Compound  Space group  System  Method  Remark  Result
ordered Al0.5In0.5P0.25As0.5Sb0.25  Cmmm, orthorhombic  -  DFT (PBE)  -  near-Fermi-level density of states (DOS, window half-width ≈ 0.4 eV) 0.427 states/eV per atom
Ge3Si2Sn  P3m1, trigonal  In_Sn center, 1 in 4  DFT (r2SCAN)  -  near-Fermi-level density of states (DOS, window half-width ≈ 0.4 eV) 0.087 states/eV per atom
Ge2Si2TaTi  F222, orthorhombic  -  DFT (PBEsol)  -  near-Fermi-level density of states (DOS, window half-width ≈ 0.4 eV) 0.296 states/eV per atom
Mo2S8TaW  P3m1, trigonal  -  rev-vdW-DF2  -  near-Fermi-level density of states (DOS, window half-width ≈ 0.4 eV) 0.189 states/eV per atom
MoO4Ta  P-6m2, hexagonal  -  DFT (PBEsol)  doubtful  near-Fermi-level density of states (DOS, window half-width ≈ 0.4 eV) 0.338 states/eV per atom
ordered PtSe1.5Te0.5  P3m1, trigonal  I_Se center (site 2 of 3), 3.7% I  rev-vdW-DF2  -  near-Fermi-level density of states (DOS, window half-width ≈ 0.4 eV) 0.370 states/eV per atom
ordered Hf1.5Zr0.5CN  I4/mmm, tetragonal  V_Hf (q = 0) center (next to 2 C and 4 N), 32-atom cell  DFT (r2SCAN)  -  near-Fermi-level density of states (DOS, window half-width ≈ 0.4 eV) 0.168 states/eV per atom
Si4TaZr  Pm, monoclinic  -  DFT (PBE)  -  near-Fermi-level density of states (DOS, window half-width ≈ 0.4 eV) 0.410 states/eV per atom
CGe3Si2  P3m1, trigonal  Al_Ge center (site 2 of 3), 8.33% Al  DFT (LDA)  -  near-Fermi-level density of states (DOS, window half-width ≈ 0.4 eV) 0.142 states/eV per atom
AuCuSn2  P3m1  Li substituting for Au (site 2 of 3), 16.7% Li  DFT (PBE)  -  near-Fermi-level density of states (DOS, window half-width ≈ 0.4 eV) 0.350 states/eV per atom
AsGa3Sb2  P3m1, trigonal  Mg_Ga center (next to 1 As and 3 Sb), 1 in 12  DFT (PBE)  -  near-Fermi-level density of states (DOS, window half-width ≈ 0.4 eV) 0.141 states/eV per atom
ordered Hf0.8Zr0.2N  R-3m, rhombohedral  Zr_Hf (q = 0) center (site 2 of 2), 30-atom cell  AM05  -  near-Fermi-level density of states (DOS, window half-width ≈ 0.4 eV) 0.299 states/eV per atom
Nb2CS2  -  Sb substituting for S in a sheet, 25% Sb  DFT (PBEsol)  -  near-Fermi-level density of states (DOS, window half-width ≈ 0.4 eV) 0.325 states/eV per atom
Hf3OTi3  Cm, monoclinic  Zr_Hf center (site 2 of 2), 16.7% Zr  DFT (PBE)  -  near-Fermi-level density of states (DOS, window half-width ≈ 0.4 eV) 0.883 states/eV per atom
TiNbC2  R-3m  Ta substituting for Ti, 1 in 7  DFT (PBEsol)  -  near-Fermi-level density of states (DOS, window half-width ≈ 0.4 eV) 0.320 states/eV per atom
Ge5C3  Pmm2  P substituting for C (site 2 of 2), 8.33% P  DFT (PBE)  -  near-Fermi-level density of states (DOS, window half-width ≈ 0.4 eV) 0.124 states/eV per atom
Si4CGe3  Amm2  P substituting for Ge (site 2 of 2), 1 in 12  TPSS  -  near-Fermi-level density of states (DOS, window half-width ≈ 0.4 eV) 0.127 states/eV per atom
Pd5Ti3  P4/mmm, tetragonal  -  DFT (PBE)  -  near-Fermi-level density of states (DOS, window half-width ≈ 0.4 eV) 0.764 states/eV per atom
C5GeSi6  Pm, monoclinic  -  DFT (PBE)  -  near-Fermi-level density of states (DOS, window half-width ≈ 0.4 eV) 0.084 states/eV per atom; mixing enthalpy with respect to Pm SiGe and Pm SiC -42.58 meV atom⁻¹
CoNi2Si6  P-3m1, trigonal  V_Si (q = 0) center (next to 1 Co and 3 Ni), 36-atom cell  DFT (PBEsol)  -  near-Fermi-level density of states (DOS, window half-width ≈ 0.4 eV) 0.252 states/eV per atom
rutile vanadium(IV) oxide  P42/mnm, tetragonal  Ta_V center, under +1.6% of biaxial strain in the (001) plane, 1 in 8  WC  -  near-Fermi-level density of states (DOS, window half-width ≈ 0.4 eV) 0.440 states/eV per atom; spin polarization P close to the Fermi level 84.37 %; total magnetic moment per cell 7.998 μB; maximum atom-resolved spin moment 1.220 μB
MoS4Zr  P-6m2, hexagonal  As_S center (next to 3 Zr), 6.25% As  DFT (PBE)  -  near-Fermi-level density of states (DOS, window half-width ≈ 0.4 eV) 0.301 states/eV per atom
Cu7Au2Zn3  P321  -  DFT (LDA)  -  near-Fermi-level density of states (DOS, window half-width ≈ 0.4 eV) 0.267 states/eV per atom; mixing enthalpy with respect to P-6m2 Cu3Zn and P-6m2 Au3Zn -2.188 meV atom⁻¹
Mg4Ag3Au  Im-3m  -  r2SCAN+D3(BJ)  -  near-Fermi-level density of states (DOS, window half-width ≈ 0.4 eV) 0.264 states/eV per atom
ordered W0.5Mo0.5  Cmmm, orthorhombic  Nb_Mo center, 12.5% Nb  vdW-DF-C09  -  near-Fermi-level density of states (DOS, window half-width ≈ 0.4 eV) 0.510 states/eV per atom
GaSc6Te2  P-62m, hexagonal  -  DFT (r2SCAN)  -  near-Fermi-level density of states (DOS, window half-width ≈ 0.4 eV) 0.968 states/eV per atom
Ge2Ni2Y  I4/mmm, tetragonal  -  DFT (PBE)  -  near-Fermi-level density of states (DOS, window half-width ≈ 0.4 eV) 0.653 states/eV per atom
Ru2Cu3Al5  P4/mmm  -  DFT (PBE)  doubtful  near-Fermi-level density of states (DOS, window half-width ≈ 0.4 eV) 0.342 states/eV per atom
Si4TaTi  Amm2, orthorhombic  V_Ti (q = 0) center, 30-atom cell  DFT (PBEsol)  -  near-Fermi-level density of states (DOS, window half-width ≈ 0.4 eV) 0.336 states/eV per atom
NbMoAl10  R-3  Zn substituting for Al (next to 9 Al and 3 Nb), 10% Zn  SCAN  -  near-Fermi-level density of states (DOS, window half-width ≈ 0.4 eV) 0.368 states/eV per atom
Ge4Ni7PdSi4  Pm, monoclinic  Pb_Ge center (next to 6 Ni and 2 Si), 12.5% Pb  DFT (PBEsol)  -  near-Fermi-level density of states (DOS, window half-width ≈ 0.4 eV) 0.313 states/eV per atom
GeSiTi  Imm2, orthorhombic  Al_Ge center, 20% Al  r2SCAN+rVV10  -  near-Fermi-level density of states (DOS, window half-width ≈ 0.4 eV) 0.507 states/eV per atom